DFT results

B3LYP-D4/C-PCM with 12 explicit outer waters predicts that aqueous [Pd(C2H6NO)(H2O)2]⁺ (square planar, singlet, ligand bound by 1 alcohol O and 1 amine N; ligand, in any protonation state: ethanolamine) has a mean bond length from Pd to the ligand's alcohol O of 1.998 Å, a mean palladium–amine nitrogen bond length of 2.019 Å, a mean bond length ⟨Pd–O$_w$⟩ of 2.089 Å, a count of donated hydrogen bonds to outer-sphere water of 6 and a number of hydrogen bonds donated to the solute by outer-shell water molecules of 4.